{"formula": "orthorhombic SrAgPO4", "sg": "Cmcm", "xc": "HSE06", "mass density [g/cm^3]": 4.838, "avg. NN distance r_NN [angstrom]": 1.800, "cell parameter a [angstrom]": 5.879, "b-axis lattice constant [angstrom]": 9.436, "lattice parameter c [angstrom]": 7.188, "average bond length from P to its 4 closest atoms [angstrom]": 1.545}
{"formula": "orthorhombic Ta5Rh", "sg": "Cmmm", "xc": "optB88-vdW", "mean atomic volume [A^3/atom]": 17.4}
{"formula": "cubic MgMo2O4", "sg": "Fd-3m", "case": "pressure: 9 GPa", "xc": "r2SCAN", "mean atomic volume [A^3/atom]": 10.6}
{"formula": "tetragonal ordered Cs0.5Rb0.5CaAs0.5Sb0.5", "sg": "P4mm", "xc": "r2SCAN", "static dielectric constant ε_0": 11.0}